DFT results

1. tetragonal Ti2CrB2 (titanium chromium boride) in No. 127: r2SCAN atomic volume 10.8 Å³ per atom
2. monoclinic intermetallic TiCoPd in No. 12: r2SCAN electric field gradient (EFG) Vzz at titanium nuclei -0.86 ×10²¹ V/m², η of the EFG at Ti 0.17, magnitude of CQ(Ti) 5.14 MHz, position of the highest-frequency peak in the titanium NQR spectrum 1.10 MHz, electric field gradient (EFG) Vzz at cobalt nuclei 2.37 ×10²¹ V/m², η of the EFG at Co 0.43
3. monoclinic C12H17OP in No. 4: r2SCAN+rVV10 electric field gradient (EFG) Vzz at phosphorus nuclei 1.88 ×10²¹ V/m², η of the EFG at P 0.90, electric field gradient (EFG) Vzz at oxygen nuclei 8.15 ×10²¹ V/m², η of the EFG at O 0.10, magnitude of CQ(O) 5.04 MHz, position of the highest-frequency peak in the oxygen NQR spectrum 1.51 MHz
4. monoclinic Ba2Sn2Sb2P in No. 12: r2SCAN+rVV10 maximum ρλ over the transport axes 98.0 ×10⁻¹⁶ Ω m²
5. SrCaAu2 in P4/mmm: r2SCAN avg. Bader vol. (Sr) 19.5 Å3, avg. Bader vol. (Ca) 13.7 Å3, avg. Bader vol. (Au) 34.3 Å3
6. orthorhombic Y4Zn5Si6 (yttrium zinc silicide) in No. 36: r2SCAN avg. Bader vol. (Y) 15.6 Å3, avg. Bader vol. (Zn) 15.8 Å3, avg. Bader vol. (Si) 24.3 Å3
7. Sr2YCu2AlO7 in Ima2: r2SCAN splitting between the top valence band and the next same-spin band 0.00 eV
8. monoclinic BaCaCuO3 (barium calcium copper oxide) in No. 12: r2SCAN electron effective mass for density of states calculations 6.2 m_0, 300 K effective density of conduction-band states NC 3.9e+20 cm^-3, separation between the lowest conduction band and the next one of the same spin 0.00 eV, effective mass (holes) 0.79 m_0, hole DOS mass mdh 3.5 m_0, effective valence band density of states (300 K) 1.6e+20 cm^-3